{"compound": "Y2NiPd3In2", "space_group": "P-4m2", "method": "r2SCAN meta-GGA", "formation energy [eV/atom]": -0.7}
{"compound": "NbVF6", "space_group": "P312", "method": "r2SCAN+U", "formation energy [eV/atom]": -3.2}
{"compound": "GdPd6Hg", "space_group": "Fm-3m", "method": "r2SCAN meta-GGA", "formation energy [eV/atom]": -0.5}
{"compound": "Hf2TeO6", "space_group": "Aea2", "method": "r2SCAN meta-GGA", "formation energy [eV/atom]": -2.8}